First-principles data

transition state of the gas-phase reaction RuCp2 + SiF(OSiH3)3 → RuCpF + Si(OSiH3)3(cyclo[CHCHCHCHCH]), singlet path, step 2 of 2; second reactant: a molecular model of a fluoride; surface modeled: silica by ωB97X-D3(BJ) -> absolute frequency of the imaginary mode 59 1/cm, overall charge on the first reactant's atoms by Hirshfeld (stockholder) partitioning 0.42 e
RhCl(PF3)2 + N2H4 → Rh(NH2NH)(PF3)2 + HCl TS (protolysis, gas phase), spin multiplicity 1, reaction step 1/2 by ωB97X-D3(BJ) -> absolute frequency of the imaginary mode 48 1/cm, bond length d_Cl–H of the additional bond between the two reacting species 2.07 Å, Mayer bond index of the additional Cl–H bond joining the two reactants 0.21, overall charge on the first reactant's atoms by Hirshfeld (stockholder) partitioning -0.33 e
transition state of the gas-phase insertion Pt(CH3)2(cod) + SiF2 → Pt(SiF2CH3)(CH3)(cod), singlet path; cod: 1,5-cyclooctadiene by ωB97X-D3(BJ) -> absolute frequency of the imaginary mode 224 1/cm, overall charge on the first reactant's atoms by Hirshfeld (stockholder) partitioning 0.11 e
the transition state of the gas-phase ligand exchange Hf(CH3O)4 + AlH3 → HfH(CH3O)3 + AlH2(CH3O), singlet path, step 2 of 2 by ωB97X-D3(BJ) -> absolute frequency of the imaginary mode 95 1/cm, bond length d_Hf–Al of the additional bond between the two reacting species 2.87 Å, Mayer bond index of the additional Hf–Al bond joining the two reactants 0.37, bond length d_Hf–H of the additional bond between the two reacting species 2.09 Å, Mayer bond index of the additional Hf–H bond joining the two reactants 0.35, overall charge on the first reactant's atoms by Hirshfeld (stockholder) partitioning -0.04 e
transition state of the gas-phase reaction Si(CH3)3(NHSi(CH3)3) + HOSiH2OSiH2OH → Si(CH3)3(OSiH2OSiH2OH) + Si(CH3)3(NH2), singlet path; second reactant: a molecular model of a pair of neighbouring silanols; surface modeled: silica by ωB97X-D3(BJ) -> absolute frequency of the imaginary mode 122 1/cm, overall charge on the first reactant's atoms by Hirshfeld (stockholder) partitioning 0.37 e
saddle point for the gas-phase TiF4 + SiH(CH3)3 → TiHF3 + SiF(CH3)3 ligand-exchange reaction, via the spin-singlet route by ωB97X-D3(BJ) -> absolute frequency of the imaginary mode 196 1/cm, bond length d_Ti–Si of the additional bond between the two reacting species 2.96 Å, Mayer bond index of the additional Ti–Si bond joining the two reactants 0.23, overall charge on the first reactant's atoms by Hirshfeld (stockholder) partitioning -0.14 e
saddle point for the gas-phase Rh(CH2CHCH2)3 + AlH(CH3)2 → RhH(CH2CHCH2)2 + Al(CH2CHCH2)(CH3)2 ligand-exchange reaction, spin multiplicity 1, reaction step 1/2 by ωB97X-D3(BJ) -> absolute frequency of the imaginary mode 286 1/cm, bond length d_Rh–Al of the additional bond between the two reacting species 3.09 Å, Mayer bond index of the additional Rh–Al bond joining the two reactants 0.13, overall charge on the first reactant's atoms by Hirshfeld (stockholder) partitioning 0.36 e
TS for the gas-phase reaction of MoOCl4 with Si(OCH3)(OSiH3)3 to give MoO(CH3O)Cl3 and SiCl(OSiH3)3, singlet path; second reactant: a molecular model of a methoxy group; surface modeled: silica by ωB97X-D3(BJ) -> absolute frequency of the imaginary mode 69 1/cm, overall charge on the first reactant's atoms by Hirshfeld (stockholder) partitioning 0.10 e
saddle point for the gas-phase SiH2Cl2 + BH3 → SiH3Cl + BH2Cl ligand-exchange reaction, via the spin-singlet route by ωB97X-D3(BJ) -> absolute frequency of the imaginary mode 197 1/cm, bond length d_Si–B of the additional bond between the two reacting species 2.26 Å, Mayer bond index of the additional Si–B bond joining the two reactants 0.29, overall charge on the first reactant's atoms by Hirshfeld (stockholder) partitioning 0.11 e
transition state of the gas-phase abstraction Cu(iPr-amd) + H → Cu(CH3CH(CH2)NC(CH3)NCH(CH3)CH3) + H2, doublet path; iPr-amd: N,N'-diisopropylacetamidinate by ωB97X-D3(BJ) -> absolute frequency of the imaginary mode 1512 1/cm, bond length d_Cu–H of the additional bond between the two reacting species 1.59 Å, Mayer bond index of the additional Cu–H bond joining the two reactants 0.55, overall charge on the first reactant's atoms by Hirshfeld (stockholder) partitioning 0.11 e, net spin population on the first reactant fragment 0.95
transition state for MoF6 + SiH3NHSiH3 → Mo(N(SiH3)2)F5 + HF in the gas phase, singlet path; second reactant: a molecular model of an imide bridge; surface modeled: silicon nitride by ωB97X-D3(BJ) -> absolute frequency of the imaginary mode 392 1/cm, overall charge on the first reactant's atoms by Hirshfeld (stockholder) partitioning -0.03 e
the transition state of the gas-phase ligand exchange MoOCl3 + SiH(CH3)3 → MoH(O)Cl2 + SiCl(CH3)3, doublet path by ωB97X-D3(BJ) -> absolute frequency of the imaginary mode 170 1/cm, bond length d_Mo–Si of the additional bond between the two reacting species 3.14 Å, Mayer bond index of the additional Mo–Si bond joining the two reactants 0.22, overall charge on the first reactant's atoms by Hirshfeld (stockholder) partitioning -0.17 e, net spin population on the first reactant fragment 0.99
the transition state of the gas-phase silylation WOF4 + SiH4 → WO(SiH3)F3 + HF, singlet path by ωB97X-V -> absolute frequency of the imaginary mode 1150 1/cm, bond length d_W–H of the additional bond between the two reacting species 1.99 Å, Mayer bond index of the additional W–H bond joining the two reactants 0.19, overall charge on the first reactant's atoms by Hirshfeld (stockholder) partitioning -0.14 e
transition structure for the gas-phase insertion reaction between SiH2Cl2 and SiH2 to give SiH2ClSiH2Cl, via the spin-singlet route by ωB97X-D3(BJ) -> absolute frequency of the imaginary mode 146 1/cm, overall charge on the first reactant's atoms by Hirshfeld (stockholder) partitioning 0.02 e
transition state of the gas-phase reaction CoCp(CO) + Si(OH)(CH3)(OSiH3)2 → CoH(OSi(CH3)(OSiH3)2)Cp(CO), singlet path; second reactant: a molecular model of a silanol beside a methyl; surface modeled: a low-k organosilicate by ωB97X-D3(BJ) -> absolute frequency of the imaginary mode 1218 1/cm, overall charge on the first reactant's atoms by Hirshfeld (stockholder) partitioning 0.21 e
the transition state of the gas-phase reaction Si(CH3)2(N(CH3)2)2 + Si(NH2)4 → Si(CH3)2(NH2)(N(CH3)2) + Si(NH2)3(N(CH3)2), singlet path, step 1 of 2; second reactant: a molecular model of an amino group; surface modeled: silicon nitride by ωB97X-D3(BJ) -> absolute frequency of the imaginary mode 145 1/cm, overall charge on the first reactant's atoms by Hirshfeld (stockholder) partitioning 0.08 e
first-order saddle point along the gas-phase silylation pathway from MoOCl3 + SiH4 to MoO(SiH3)Cl2 + HCl, along the doublet reaction coordinate by ωB97X-D3(BJ) -> absolute frequency of the imaginary mode 603 1/cm, bond length d_Mo–H of the additional bond between the two reacting species 2.02 Å, Mayer bond index of the additional Mo–H bond joining the two reactants 0.18, overall charge on the first reactant's atoms by Hirshfeld (stockholder) partitioning -0.06 e, net spin population on the first reactant fragment 0.98
the transition state of the gas-phase ligand exchange Al(C2H5)3 + AlH3 → AlH(C2H5)2 + AlH2(C2H5), singlet path, step 2 of 2 by ωB97X-D3(BJ) -> absolute frequency of the imaginary mode 257 1/cm, d(Al–Al) of the additional bond between the reactants 2.62 Å, Al–Al Mayer bond order (additional bond between the reactants) 0.32, bond length d_Al–H of the additional bond between the two reacting species 2.49 Å, Mayer bond index of the additional Al–H bond joining the two reactants 0.13, overall charge on the first reactant's atoms by Hirshfeld (stockholder) partitioning 0.07 e
MoO2Cl2 + CH3OH → MoO2(CH3O)Cl + HCl TS (protolysis, gas phase), via the spin-singlet route by ωB97X-D3(BJ) -> absolute frequency of the imaginary mode 681 1/cm, overall charge on the first reactant's atoms by Hirshfeld (stockholder) partitioning -0.07 e
TS for the gas-phase reaction of HfCl4 with cyclo[OSiH2OSiH2OSiH2] to give Hf(OSiH2OSiH2OSiH2Cl)Cl3, singlet path; second reactant: a molecular model of a siloxane ring of three Si; surface modeled: silica by ωB97X-D3(BJ) -> absolute frequency of the imaginary mode 67 1/cm, overall charge on the first reactant's atoms by Hirshfeld (stockholder) partitioning 0.07 e
transition state of the gas-phase oxidative addition Rh(C2H4)Cp + CH4 → RhH(C2H4)(CH3)Cp, via the spin-singlet route by ωB97X-D3(BJ) -> absolute frequency of the imaginary mode 793 1/cm, overall charge on the first reactant's atoms by Hirshfeld (stockholder) partitioning 0.08 e
the transition state of the gas-phase ligand exchange Ni(CH2CHCH2)Cp + SiH2Cl2 → NiCpCl + SiH2ClCH2CHCH2, singlet path by ωB97X-D3(BJ) (remark: spin-contaminated) -> absolute frequency of the imaginary mode 123 1/cm, bond length d_Ni–Si of the additional bond between the two reacting species 2.33 Å, Mayer bond index of the additional Ni–Si bond joining the two reactants 0.42, overall charge on the first reactant's atoms by Hirshfeld (stockholder) partitioning 0.26 e, magnitude of the net spin population on the first reactant's atoms 0.03
saddle point for the gas-phase SiH(CH3)3 + O → Si(CH3)3 + OH abstraction reaction, S = 1 pathway by ωB97X-D3(BJ) -> absolute frequency of the imaginary mode 325 1/cm, bond length d_Si–O of the additional bond between the two reacting species 2.94 Å, Mayer bond index of the additional Si–O bond joining the two reactants 0.15, overall charge on the first reactant's atoms by Hirshfeld (stockholder) partitioning 0.14 e, net spin population on the first reactant fragment 0.37
TS for the abstraction AlF3 + SiH3 → AlF2 + SiH3F in the gas phase, along the doublet reaction coordinate by ωB97X-D3(BJ) -> absolute frequency of the imaginary mode 146 1/cm, bond length d_Al–Si of the additional bond between the two reacting species 2.64 Å, Mayer bond index of the additional Al–Si bond joining the two reactants 0.55, overall charge on the first reactant's atoms by Hirshfeld (stockholder) partitioning -0.14 e, net spin population on the first reactant fragment 0.56